Calculated properties

Crystal & System & Method & Remark & Result \\
\hline
TiO2 in the rutile structure with Al on 1 of the Ti sites and F on 1 of the O sites in 8 formula units & most stable configuration found, (101)-oriented film pseudomorphic on IrO2, P1 symmetry & r²SCAN+rVV10 & not checked against measurements; for one orientation of the dopants & strain energy with respect to the stress-free structure 6.2 meV per formula unit; mean in-plane stress (positive for tension) -1.9 GPa; strain applied to the film plane via the basal-plane lattice parameter (tension positive) -2.12 %; in-plane strain εc imposed through lattice constant c (tensile > 0) 7.39 % \\
perovskite modification of SrTiO3 & (001) film at +0.5% biaxial strain, space group Ima2 & LDA & not checked against measurements; its symmetry isn't settled & strain energy with respect to the stress-free structure 3.2 meV per formula unit; mean in-plane stress (positive for tension) 1.3 GPa \\
RP Sr3Hf2O7 & (001) film at 0% biaxial strain, space group Cmc21 & PBEsol & not checked against measurements & strain energy with respect to the stress-free structure 0.0 meV per formula unit; mean in-plane stress (positive for tension) 0.0 GPa \\
rutile-type TiO2 with 2 substitutional Y on the Ti sublattice and 1 vacancy on the O sublattice per 8-formula-unit cell & +2% biaxially strained (110) film, most stable arrangement identified, orthorhombic Imm2 & PBEsol & not checked against measurements; for one orientation of the dopants & strain energy with respect to the stress-free structure 36.1 meV per formula unit; mean in-plane stress (positive for tension) 8.1 GPa \\
perovskite modification of LaScO3 & epitaxial (001) film, +2% in-plane biaxial strain, P21/m symmetry & PBEsol & not checked against measurements & strain energy with respect to the stress-free structure 47.5 meV per formula unit; mean in-plane stress (positive for tension) 5.5 GPa \\
Hf-doped rutile TiO2 (1 Hf replacing Ti in 8 formula units) & epitaxial (110) film, 0% in-plane biaxial strain, C2/m symmetry & LDA & not checked against measurements; for one orientation of the dopants & strain energy with respect to the stress-free structure 0.0 meV per formula unit; mean in-plane stress (positive for tension) 0.0 GPa \\
rutile-type TiO2 with 2 substitutional Ga on the Ti sublattice and 1 vacancy on the O sublattice per 8-formula-unit cell & most stable configuration found, (001)-oriented film, 0% in-plane biaxial strain, P1 symmetry & PBEsol & not checked against measurements & strain energy with respect to the stress-free structure 0.0 meV per formula unit; mean in-plane stress (positive for tension) 0.0 GPa \\
TiO2 in the rutile structure & (110) film strained 50% of the way to the lattice of MoO2, space group Imma & LDA & not checked against measurements & strain energy with respect to the stress-free structure 44.7 meV per formula unit; mean in-plane stress (positive for tension) -1.8 GPa; strain applied to the film plane via the basal-plane lattice parameter (tension positive) 2.89 %; in-plane strain εc imposed through lattice constant c (tensile > 0) -2.76 % \\